Computed values

1. Pd3AgAu2 [Cmmm]: r²SCAN theoretical electronic band gap E_g with SOC included 0.00 eV
2. rhombohedral bismuth plutonium oxide (Bi6PuO12) [R-3, rhombohedral]: r²SCAN Pu–O nearest-neighbor distance 2.05 Å, Bi–O nearest-neighbor distance 2.16 Å
3. K2CdP2O7 [C2/c]: r²SCAN average Bader charge of K 0.88 e, average Bader charge of Cd 1.47 e, average Bader charge of P 3.85 e, average Bader charge of O -1.56 e
4. Li2MnGeCl6 [R3]: r2SCAN+U shifted to the HSE06 gap long-wavelength index of refraction 1.94, electronic part of the relative permittivity (ε_el) 3.78, index of refraction at 589 nm 2.00, static electronic birefringence 0.003, optical anisotropy Δn (589 nm) 0.001, constringence 22
5. monoclinic Rb2CuC2O6 [C2/m, monoclinic]: r²SCAN spacing between the uppermost valence band and the next one of like spin 0.20 eV
6. tetragonal yttrium rhodium zinc boride (Y2Rh5ZnB2) [P4/mbm, tetragonal]: r²SCAN color coordinate L* 76, a* 0.00, b* (CIELAB color) 3, C* value in CIELAB color space 3
7. monoclinic rubidium tungsten chloride (RbWCl6) [C2/c, monoclinic]: r2SCAN+U+rVV10 shifted to the HSE06 gap principal index of refraction at λ = 589 nm with vibration direction 4° from c 2.36, index of refraction along b at a wavelength of 589 nm 2.39, refractive index at 589 nm nearly parallel to a* 2.51
8. tetragonal NaCmNb4O12 [I4/mmm, tetragonal]: r²SCAN spacing between the uppermost valence band and the next one of like spin 0.00 eV
9. Ba3CoRu2O9 [Cmcm]: r2SCAN+U electron effective mass m_n* (density of states) 16 mₑ, effective DOS N_c (T = 300 K) 1.6e+21 per cm³, spacing of the two lowest conduction bands in the spin channel of the CBM 0.00 eV, valence-band hole effective mass 4.5 mₑ, hole DOS mass m_dh 4.1 mₑ, N_v at 300 K 2.1e+20 per cm³
10. Be2V2O7 [C2/c]: r2SCAN shifted to the HSE06 gap long-wavelength index of refraction 2.03, electronic part of the relative permittivity (ε_el) 4.11, index of refraction at 589 nm 2.09, static electronic birefringence 0.052, optical anisotropy Δn (589 nm) 0.060, constringence 21
11. orthorhombic scandium gold silicide (Sc2AuSi) [Amm2, orthorhombic]: r²SCAN electronic DOS at the Fermi energy 0.32 per eV per atom
12. orthorhombic magnesium vanadium boride (MgVB3) [Cmcm, orthorhombic]: r²SCAN real part of the dielectric function at 633 nm 0.36, dielectric loss factor ε″ at 633 nm wavelength 24
13. orthorhombic gadolinium tin germanide (GdSnGe) [Cmcm, orthorhombic]: r²SCAN volume-normalised absorption cross-section of a small spherical particle in water over 400–700 nm 16 μm²/μm³, volume-normalised absorption cross-section of a small spherical particle in water over 700–1350 nm 5.9 μm²/μm³
14. monoclinic lanthanum hafnium tantalum nitride (LaHfTaN3) [P21/m, monoclinic]: r²SCAN mean atoms-in-molecules (AIM) basin volume for La 17.7 Å³, mean atoms-in-molecules (AIM) basin volume for Hf 11.7 Å³, mean atoms-in-molecules (AIM) basin volume for Ta 13.0 Å³, mean atoms-in-molecules (AIM) basin volume for N 12.3 Å³
15. tetragonal VRuRh6 intermetallic [P4/mmm, tetragonal]: r²SCAN magnitude of C_Q(Ru) 11.2 MHz, position of the highest-frequency peak in the ruthenium NQR spectrum 3.37 MHz
16. monoclinic sodium chromium chloride (Na2CrCl6) [P21/c, monoclinic]: r2SCAN+U shifted to the HSE06 gap long-wavelength index of refraction 2.33, electronic part of the relative permittivity (ε_el) 5.42, index of refraction at 589 nm 1.11, static electronic birefringence 0.411, optical anisotropy Δn (589 nm) 0.501, E_onset (direct absorption, α = 1/μm) 1.28 eV
17. monoclinic rubidium manganese vanadium iodide (RbMnVI6) [C2, monoclinic]: r2SCAN+U+rVV10 magnetic moment per atom 0.78 μB per atom
18. tetragonal CaScHfIr2 intermetallic [I-4m2, tetragonal]: r²SCAN mean atoms-in-molecules (AIM) basin volume for Ca 14.6 Å³, mean atoms-in-molecules (AIM) basin volume for Sc 11.2 Å³, mean atoms-in-molecules (AIM) basin volume for Hf 16.5 Å³, mean atoms-in-molecules (AIM) basin volume for Ir 33.1 Å³
19. tetragonal scandium iron germanide (ScFe2Ge2) [I4/mmm, tetragonal]: r²SCAN magnetic moment per atom 1.05 μB per atom
20. triclinic MnK2P2S7 [P-1, triclinic]: r2SCAN+rVV10 shifted to the HSE06 gap theoretical absorption threshold measured from the band-gap energy 0.00 eV, E_onset (direct absorption, α = 10/μm) 2.46 eV, direct optical absorption coefficient α at λ = 589 nm 3.0 per μm, η_max of an ideal 0.5 μm thick solar cell (direct transitions only) 31.8 %
21. triclinic Y5Co2Au2 intermetallic [P-1, triclinic]: r²SCAN largest magnetic moment from the spin density integrated over an atomic sphere 1.30 μB, stabilization energy of the best altermagnetic state over the best competing magnetic state -47 meV per magnetic atom
22. tetragonal Ta5Mn intermetallic [P4/mmm, tetragonal]: r²SCAN mean atomic volume 16.8 Å^3/atom
23. Ni6PdAl [P4/mmm]: r²SCAN bare Drude plasma energy 5.41 eV, smallest principal Drude plasma energy ħω_p 5.09 eV, localized surface plasmon resonance quality factor −ε_1/ε_2 at 633 nm 0.58, solar absorptance α_s (opaque) 30 %, luminous transmittance of a 10 nm thick film 23 %, width of the energy range where the principal components of Re ε differ in sign 0.00 eV
24. orthorhombic YMnGa2 intermetallic [Cmcm, orthorhombic]: r²SCAN spontaneous magnetization 0.53 T, spin polarisation at the Fermi level -48 %
25. triclinic C16H24Mn3N22O10 [P-1, triclinic]: r2SCAN+rVV10 N 2p PDOS per atom integrated over occupied states 3.1, centre of gravity of the occupied N 2p states with respect to the top of the valence band -5.65 eV, H 1s PDOS per atom integrated over occupied states 0.5, centre of gravity of the occupied H 1s states with respect to the top of the valence band -7.86 eV
26. monoclinic AmMn4LaCa2O12 [Pm, monoclinic]: r2SCAN+U formation enthalpy -2.72 eV per atom
27. DyOI [P4/nmm]: r2SCAN+rVV10 shifted to the HSE06 gap (remark: 4f levels left out) E_onset (direct absorption, α = 1/μm) 5.13 eV, theoretical absorption threshold measured from the band-gap energy 0.68 eV, E_onset (direct absorption, α = 10/μm) 5.33 eV, direct optical absorption coefficient α at λ = 589 nm 0.00 per μm, η_max of an ideal 0.5 μm thick solar cell (direct transitions only) 0.0 %
28. orthorhombic copper nickel manganese selenide (CuNiMnSe4) [Imma, orthorhombic]: r²SCAN formation enthalpy -0.48 eV per atom
29. cubic Rb2Sr2C3O9 [I213, cubic]: r²SCAN incompressibility 46 GPa
30. trigonal barium indium vanadium fluoride (BaInVF6) [P3m1, trigonal]: HSE06 theoretical minimum direct band gap 3.30 eV
31. hexagonal chromium copper antimonide (Cr2Cu3Sb4) [P63/mmc, hexagonal], 121Sb Mössbauer spectroscopy: r²SCAN mean IS (vs. InSb) 0.15 mm/s
32. orthorhombic Pb6WO12B2 [Cmcm, orthorhombic]: r2SCAN+rVV10 mean atoms-in-molecules (AIM) basin volume for Pb 23.6 Å³, mean atoms-in-molecules (AIM) basin volume for W 11.7 Å³, mean atoms-in-molecules (AIM) basin volume for B 1.5 Å³, mean atoms-in-molecules (AIM) basin volume for O 15.2 Å³